DFT results

* LiHg2InS4 (Pmn21): r²SCAN formation energy -0.7 eV per atom